Task: estimate the GFN1-xTB (tight binding) result for CuAu-ordered GaP0.5As0.5.
Answer: atomic volume 23.2 A^3/atom

Task: estimate the PBEsol result for InScSi2O7 (C2) (shear strain of +1.5% between the [010] and [001] directions).
Answer: nearest-neighbor distance averaged over all atoms 1.719 angstrom, shortest O nearest-neighbour distance 1.621 angstrom and longest center-to-vertex distance in the O coordination polyhedron 1.648 angstrom

Task: estimate the SCAN result for Al6NP3Sb2 (P3m1).
Answer: density of electronic states g(E) within roughly 0.4 eV on either side of the Fermi level 0.077 states/eV per atom

Task: estimate the PBEsol result for ordered Ga0.5Al0.5N (R3m) (-0.75% uniaxial strain parallel to [11-20]).
Answer: mean transverse strain ε_trans 0.182 %

Task: estimate the PBE0 result for Al3PSb2 (Imm2).
Answer: calculated bandgap energy 2.25 eV

Task: estimate the r²SCAN+SOC result for TiTaHf2Si4 (Pm) (remark: doubtful: it includes the strain energy of another functional's geometry).
Answer: formation energy per atom -0.73 eV atom⁻¹

Task: estimate the MACE-MPA-0 (machine-learned potential) result for ordered ZrSi0.5Ge0.5 (Pmmm).
Answer: Hill-averaged shear modulus G_H 44.41 GPa and Hill-averaged Young's modulus 119.1 GPa

Task: estimate the PBE0@PBE result for elpasolite Cs2LiLaCl6 (Fm-3m) (remark: doubtful: the result may have an error that comes from the set-up or the analysis).
Answer: calculated bandgap energy 9.00 eV

Task: estimate the PET-OMAD-S (machine-learned potential) result for Sn2SbBr (P-6m2).
Answer: formation energy per atom -0.27 eV atom⁻¹

In experiments on MgTiO3 (geikielite, R-3) at ambient pressure, a = 5.054, c = 13.905 Å (powder, 298 K, after cooling from 890 C, X-ray diffraction). In experiments on MgTiO3 (hexagonal, R-3) at ambient pressure, the density is 4 g/cm³ (approximate).
Q: What does PBEsol give for ilmenite-type magnesium titanate (pressure: 10 GPa)?
A: The unit cell dimension a is 4.980 angstrom, the c is 13.53 angstrom, the crystallographic density D_x is 4.121 g/cm³, the nearest-neighbor distance averaged over all atoms is 1.879 angstrom, the shortest Ti nearest-neighbour distance is 1.849 angstrom and the longest center-to-vertex distance in the Ti coordination polyhedron is 2.063 angstrom.

Q: What does RPBE give for ZnBeSeTe (P3m1)?
A: The hole effective mass (harmonic mean over directions) is 0.299 m₀.

Task: estimate the PET-OMat-S (machine-learned potential) result for FeTa2Hf (P4/mmm).
Answer: bulk elastic modulus 161 GPa